DFT results

| formula | space group | case | functional | remark | result |
|---|---|---|---|---|---|
| the reaction SiHCl3* → SiCl3* + H* on Si-terminated PtSi(011) (axes b < a < c) precovered with 5.1 F per nm² | - | 1.58 nm² cell | rev-vdW-DF2 | this method missed its lab check on clean surfaces' barriers; it binds differently on the clean surface | transition-state energy relative to that on the clean surface, both referenced to the gas phase 0.53 eV |
| the gas-phase protolysis Ru(NH2)F4 + NH3 → Ru(NH2)2F3 + HF | - | - | ωB97X-D3(BJ) | - | new Ru–N bond length in the first product 1.80 Å; MBO of the newly formed Ru–N bond in product 1 1.31; q_Hirshfeld(Ru) in product 1 0.81 e; interatomic distance R(H-F) of the newly created bond in the second product 0.93 Å; Mayer bond order of the new H-F bond in the second product 0.97 |
| CO2 adsorbed on Ge(100)-(2×1), with one OH and one H on each dimer, and every OH on the same side of the row | - | coverage 0.78 per nm², intact | r²SCAN+rVV10 | - | E_def,surf 0.06 eV; deformation energy of the adsorbate 0.01 eV; adsorbate-surface interaction energy E_int at the adsorbed geometry -0.40 eV; Ec^nl contribution to E_ads -0.14 eV; ZPE change on adsorption 0.02 eV; maximum adsorbate vibrational wavenumber (harmonic approximation) 2403 cm-1 |
| TaN(100) (cubic, clean, distorted) | - | surface Ta atom (bonded to 5 N, and to 2 F and W of the adsorbate; level with the adsorbate-free surface's top heavy atom) beside intact adsorbed WF6, θ = 0.65 nm⁻² | r²SCAN ΔSCF on r²SCAN+rVV10 geometries | its lab check passed, but had no case like this; the thin slab distorts; the surface is metastable, as it has a lower form; a lower magnetic state wasn't used; the slab is probably too thin, so it may be 0.4 eV off; a bond of the surface opens | binding energy offset of the tantalum 4f7/2 photoemission peak from the substrate's own peak 0.14 eV; Ta 4f7/2 core-level shift excluding final-state screening, relative to the same line of the substrate -0.30 eV; final-state contribution to the Ta 4f7/2 core-level shift relative to the substrate peak 0.44 eV |
| clean Ru(0001) surface | - | one impact of a neutral 25 eV H atom, normal incidence, impact parameters 0.77 Å to top-layer Ru and 1.30 Å to Ru at depth 2.0 Å, slab at 0 K, depth measured from the topmost host atom, positive inward | r²SCAN molecular dynamics | one trajectory, not a mean; leaves out the loss to the electrons, which may be larger | change in potential energy ΔU at t = 5.7 fs -0.84 eV; change in potential energy ΔU at t = 6.6 fs 0.56 eV; change in potential energy ΔU at t = 7.7 fs 18.39 eV; change in potential energy ΔU at t = 7.8 fs 16.67 eV; change in potential energy ΔU at t = 9.8 fs 1.71 eV; change in potential energy ΔU at t = 11.7 fs -2.55 eV |
| amorphous SiO2 with 4.1 OH per nm² | - | I atom (in I2Ti; bonded to Ti; one of 2 alike) of the adsorbed product of the step O-H* + O-TiI3* → (O)2TiI2* + HI (earlier: TiI4 binds at O-H and loses I as HI), coverage 0.69 per nm² | r²SCAN+rVV10 | one small patch, and a learned potential made the glass; the surface is metastable, as it has a lower form; the product may have lower forms | internuclear distance of the iodine-titanium bond 2.56 Å; perpendicular height above the outermost heavy atom of the adsorbate-free substrate 2.8 Å |
| (10-10) surface of fluorinated wurtzite-type ZnO, 11.9 F atoms/nm² | - | ligand transfer F* + Ga(NMe2)3 → NMe2* + GaF(NMe2)2, which hands NMe2 to a top Zn atom (originally bonded to 4 F and 1 O), A = 1.34 nm² per surface cell | r²SCAN+rVV10 | not checked against measurements; the surface is metastable, as it has a lower form | E_ads before reaction (negative = bound) -2.48 eV; reaction energy at infinite separation of both reactants and products -0.72 eV |
| formation of AlI2* and I* from AlI3* on the Al/Sc-terminated Al3Sc(111) slab with Br preadsorbed at an areal density of 7.7 nm⁻² | - | lateral cell area: 1.16 nm² | harmonic transition-state theory on optB88-vdW//rev-vdW-DF2 | the same calculation in rev-vdW-DF2 missed its lab check on clean surfaces' barriers; may be too fast, as any rise to the separated fragments isn't counted | log10(k1/s⁻¹), forward step, T = 200 °C -3.9; log10(k1/s⁻¹), forward step, T = 300 °C -1.0; log10(k1/s⁻¹), forward step, T = 400 °C 1.0; log10 of the reactive sticking probability at 300 °C, assuming no blocking by the layer -11.2 |
| amorphous Ga-Zn-O with Ga:Zn = 2:1 | - | O atom (bonded to 2 Ga and 1 Zn; to 3 Ga and 1 Zn without the defect; 2.61 Å from the defect) at an O vacancy holding one H (charge +1; as H on metal; the missing O was bonded to 2 Ga and 1 Zn; nearest metals Ga at 1.7 Å, Zn at 2.0 Å, Ga at 2.5 Å, Zn at 2.9 Å and Ga at 3.1 Å) | HSE06 on r²SCAN geometries | such values missed their lab check; a learned potential made the glass; includes a lasting rearrangement of the glass | C_Q(¹⁷O) 5.69 MHz |
| monoclinic ZrO2 | P21/c | vanadium (V, which isn't a vacancy) on Zr's site, charge -2, spin 3/2, about C1 symmetry, nucleus: O with 3 Zr at 2.08 to 2.15 Å, 2.71 Å from the atom with the most spin | r²SCAN on HSE06 geometries | - | oxygen-17 quadrupole coupling constant (QCC) 1.67 MHz; Voronoi spin population of the atom 0.028 electrons |
| anatase TiO2 co-doped with 1 La on Ti and 1 Cl on O sites per 16 formula units | - | stress-free P1 structure, lowest-energy arrangement identified, parent anatase axes, a ≤ b | DFT (LDA) | not checked against measurements; the cell is polar, so this may be a frozen ferroelectric's response; includes local shifts around the defects | polarization estimated from nominal ionic charges 6.8 μC/cm² |
| tetragonal (P42/nmc) ZrO2 with Ge on 3.12% of the cation sites and Sn on 3.12% of the cation sites | - | stress-free, one quasi-random Zr30GeSnO64 cell | DFT-PBEsol | not checked against measurements | tr(ε∞)/3 5.53 |